Simulation summary

HSE06-D3(BJ)//r²SCAN+rVV10 run on OH-terminated a-MoO₃ (4.1 OH/nm²) as a model for molybdenum native oxide, bis(ethylcyclopentadienyl)ruthenium adsorbed on a full inhibitor layer of pyridine (bound by pyridine → C5H4N* + H*; 2.0 per nm²), slab cell with a surface area of 1.46 nm² (remark: not checked against measurements; a structure isn't fully relaxed; one patch of a glass that a learned potential made) finished: adsorption energy for molecular (undissociated) adsorption, negative if favorable = -0.88 eV
rev-vdW-DF2//r²SCAN+rVV10 run on TiN(111), with a full layer of O in the places of the next N, and H on one O in three, carrying the product of O-H* + Ru(EtCp)2 → O-Ru(EtCp)* + EtCpH, H2 adsorbed, 0.93 nm² cell (remark: not checked against measurements; the precursor's own reaction is doubtful; the reference surface relaxed to a lower form) finished: adsorption energy for molecular (undissociated) adsorption, negative if favorable = -0.11 eV